First-principles data

According to transition-state theory on RPBE//r²SCAN+rVV10, the reaction O-H* + AlMe2Cl → O-AlMeCl* + CH4 (first ligand exchange) on hydroxylated α-Al₂O₃(0001) with 15.3 bridging OH/nm² (1.37 nm² slab cell) (remark: r2SCAN+rVV10 missed its lab check on barriers) has a log10(k/s⁻¹) from the adsorbed state at 100 °C of 4.4, a log10(k/s⁻¹) from the adsorbed state at 200 °C of 6.1, a log10(k/s⁻¹) from the adsorbed state at 300 °C of 7.3 and a log10(k/s⁻¹) from the adsorbed state at 400 °C of 8.1. At the transition-state theory on HSE06-D3(BJ)//r²SCAN+rVV10 level, the etch step (*Si)2SiF2 + HF(g) + NH3(g) → (*Si)SiF3 + *SiH + NH3(g) (HF breaking the Si-Si back bond, with NH3 as the proton's relay; once the site has reacted with 1 HF) on Si(111) with one H on each top Si atom (lateral cell area of 1.15 nm²) (remark: r2SCAN+rVV10 missed its lab check on barriers) shows a log10(k/s⁻¹) from an intermediate at 25 °C of 1.7, a log10(k/s⁻¹) from an intermediate at 250 °C of 6.7 and a log10(k/s⁻¹) from an intermediate at 600 °C of 9.5. According to transition-state theory on rev-vdW-DF2//r²SCAN+rVV10, the reaction O-Si(nPr)(OMe)2* + H2O → O-Si(nPr)(OH)(OMe)* + MeOH (co-reactant's ligand exchange; following O-H* + Si(nPr)(OMe)3 → O-Si(nPr)(OMe)2* + MeOH; the grafted Si is bonded to one O of the surface) on OH-terminated α-cristobalite SiO₂(101), 4.9 single SiOH/nm² (1.63 nm² slab cell) (remark: r2SCAN+rVV10 missed its lab check on barriers; a higher saddle may lie on the way) has a log10(k/s⁻¹) from the adsorbed state at 300 °C of 1.2 and a log10(k/s⁻¹) from the adsorbed state at 400 °C of 2.7. At the transition-state theory on rev-vdW-DF2//r²SCAN+rVV10 level, the reaction N2H4 → NHNH2* + H* (dissociative adsorption) on pristine Ru(0001) surface (1.01 nm² slab cell) (remark: r2SCAN+rVV10 missed its lab check on barriers) shows a log10(k/s⁻¹) from the adsorbed state at 100 °C of 4.7, a log10(k/s⁻¹) from the adsorbed state at 200 °C of 6.5, a log10(k/s⁻¹) from the adsorbed state at 300 °C of 7.7 and a log10(k/s⁻¹) from the adsorbed state at 400 °C of 8.6. At the transition-state theory on ωB97M-V//r²SCAN+rVV10 level, the reaction CH3* + H* → CH4(g) (recombinative desorption) at two neighbouring top atoms (In-CH3 and Ga-H) on H-precovered GaN(0001), reaction site excepted (H adatoms at 0.75 per surface atom, 1.05 nm² cell) (remark: r2SCAN+rVV10 missed its lab check on barriers) shows a base-10 logarithm of the barrier-crossing rate constant in s⁻¹ at 700 °C of -2.1, a base-10 logarithm of the barrier-crossing rate constant in s⁻¹ at 900 °C of 0.5 and a base-10 logarithm of the barrier-crossing rate constant in s⁻¹ at 1100 °C of 2.3. At the transition-state theory on rev-vdW-DF2//r²SCAN+rVV10 level, the reaction MoF6 → MoF5* + F* (dissociative adsorption) on pristine Ir(111) surface (1.02 nm² slab cell) (remark: r2SCAN+rVV10 missed its lab check on barriers; a lower path may exist; other bonds change too) shows a log10(k/s⁻¹) from the adsorbed state at 300 °C of 8.0 and a log10(k/s⁻¹) from the adsorbed state at 400 °C of 8.6. At the transition-state theory on r²SCAN+rVV10 level, the reaction O-H* + AlEt3 → O-AlEt2* + C2H6 (first ligand exchange) on hydroxylated monoclinic ZrO₂(001) with 7.5 bridging OH/nm² (1.07 nm² slab cell) (remark: this method missed its lab check on barriers) shows a log10(k/s⁻¹) from the adsorbed state at 100 °C of 9.7, a log10(k/s⁻¹) from the adsorbed state at 200 °C of 10.2, a log10(k/s⁻¹) from the adsorbed state at 300 °C of 10.6 and a log10(k/s⁻¹) from the adsorbed state at 400 °C of 10.9. According to transition-state theory on HSE06-D3(BJ)//r²SCAN+rVV10, the reaction C2H5* → H* + C2H4(g) (β-hydride elimination; the group's β H atom goes to a surface As atom that is bonded to its site) at a threefold atom at the trench's edge and the dimer atom that it bears (Ga-C2H5 and bare As) on otherwise clean GaAs(001)-β2(2×4) (2.55 nm² cell) (remark: not checked against measurements; the products lie above the transition state) has a base-10 logarithm of the barrier-crossing rate constant in s⁻¹ at 400 °C of 2.6, a base-10 logarithm of the barrier-crossing rate constant in s⁻¹ at 550 °C of 4.5 and a base-10 logarithm of the barrier-crossing rate constant in s⁻¹ at 700 °C of 5.8.